- interstitial oxygen near the interface between amorphous Al$_2$O$_3$ and the underlying amorphous In$_3$GaZn$_2$O$_8$, 1.3 Å into the amorphous Al2O3 from interface 1, bonded to 2 O at charge +2, bonded to 3 Al at charge -2: HSE06 (remark: one site in one model; a metastable level; the defect moves or rebonds away from this site; its depth differs with its charge; this method missed its lab check) (-1/-2) charge transition level above the VBM of amorphous In$_3$GaZn$_2$O$_8$ 1.36 eV, separation between the amorphous In$_3$GaZn$_2$O$_8$ conduction-band edge and the -1/-2 trap level, E$_C$ − E$_t$ 0.90 eV, (-1/-2) charge transition level above the VBM of amorphous Al$_2$O$_3$ 1.25 eV, separation between the amorphous Al$_2$O$_3$ conduction-band edge and the -1/-2 trap level, E$_C$ − E$_t$ 4.19 eV
- interstitial O near the interface of amorphous HfO2 on amorphous In3GaZn2O8, 1.4 Å into the amorphous HfO2 from interface 2, bonded to 2 Hf + 1 O at charge 0, bonded to 2 Hf + 1 Zn at charge -2: HSE06 (remark: one site in one model; a metastable level; the defect moves or rebonds away from this site; not converged with the cell's size; this method missed its lab check) (-1/-2) charge transition level above the VBM of amorphous In$_3$GaZn$_2$O$_8$ 1.06 eV, separation between the amorphous In$_3$GaZn$_2$O$_8$ conduction-band edge and the -1/-2 trap level, E$_C$ − E$_t$ 1.20 eV, (-1/-2) charge transition level above the VBM of amorphous HfO$_2$ 1.01 eV, separation between the amorphous HfO$_2$ conduction-band edge and the -1/-2 trap level, E$_C$ − E$_t$ 4.54 eV